DFT results

compound & space group & functional & formation energy [eV/atom] & measured \\
\hline
YB$_{3}$O$_{6}$ (yttrium metaborate) & C2/c & r2SCAN+rVV10 & -3.00 & - \\
SrS$_{2}$ (strontium disulfide) & I4/mcm & r2SCAN meta-GGA & -1.63 & - \\
DyThSbO2 & P4/nmm & r2SCAN meta-GGA & -3.02 & - \\
Na$_{2}$C$_{2}$O$_{4}$ (sodium oxalate) & I4$_{1}$/amd & DFT (PBEsol) & -1.52 & Na2C2O4 (P21/c): formation enthalpy = -1318 kJ/mol (298 K) \\
Li$_{3}$La$_{3}$Sn$_{2}$S$_{8}$ & R3m & r2SCAN meta-GGA & -1.67 & - \\
LiSrGa & P-6m2 & DFT (PBE) & -0.23 & - \\
ThRuBi & F-43m & r2SCAN+rVV10 & -0.46 & - \\
Ca$_{2}$ErGa$_{3}$ & Cmcm & r2SCAN meta-GGA & -0.58 & - \\
Sr5Cd2Se7 & C2/m & r2SCAN+rVV10 & -1.85 & - \\
BaCdSbAs & Imm2 & r2SCAN meta-GGA & -0.83 & - \\
LiRaF3 & Pm-3m & HSE06 hybrid DFT & -3.56 & - \\
Rb$_{3}$Nb$_{3}$O$_{6}$(BO$_{3}$)$_{2}$ & P31m & r2SCAN meta-GGA & -2.74 & - \\
Sc$_{3}$ZrSb$_{2}$ & I4/mmm & r2SCAN meta-GGA & -0.87 & - \\
RbRu$_{2}$P$_{2}$ & I4/mmm & r2SCAN meta-GGA & -0.73 & - \\
Li$_{2}$BaGeS$_{4}$ & I-42m & r2SCAN meta-GGA & -1.46 & - \\
Hf$_{3}$Zr$_{3}$IrAl$_{2}$ & P-62m & r2SCAN meta-GGA & -0.52 & - \\
K$_{2}$CuSbCl$_{6}$ & Fm-3m & r2SCAN+rVV10 & -1.46 & - \\
Zn$_{3}$F$_{7}$ & Pmmm & DFT (PBEsol) & -2.00 & - \\
Ca$_{3}$Al$_{2}$Si$_{4}$ & P-3m1 & r2SCAN meta-GGA & -0.41 & - \\
CaMg$_{4}$PbGe$_{2}$ & P4/mmm & r2SCAN meta-GGA & -0.33 & - \\
In$_{3}$Pb$_{4}$ & R-3m & DFT-LDA & 0.02 & - \\
Sc$_{3}$CuN & Pm-3m & r2SCAN+rVV10 & -0.94 & - \\
BaNiF$_{6}$ (barium hexafluoronickelate(IV)) & R-3m & r2SCAN+U & -2.69 & - \\
Mg$_{2}$Zn & I4/mmm & r2SCAN meta-GGA & -0.04 & - \\
Pb$_{2}$(NO$_{3}$)F$_{3}$ & Cm & r2SCAN+rVV10 & -1.60 & - \\
SrPtH4 & Immm & r2SCAN meta-GGA & -0.62 & - \\
Mg2RhAl & F-43m & r2SCAN meta-GGA & -0.42 & - \\
GaSCl & Pnma & r2SCAN+rVV10 & -1.06 & - \\
Li2GeSiO5 & Cm & r2SCAN+rVV10 & -2.35 & - \\
TlBiS$_{2}$ (thallium bismuth sulfide) & R3m & r2SCAN+rVV10 & -0.49 & - \\
SrSnGe & Cmcm & r2SCAN meta-GGA & -0.45 & - \\
Cs2YAcS4 & R-3m & r2SCAN meta-GGA & -2.13 & - \\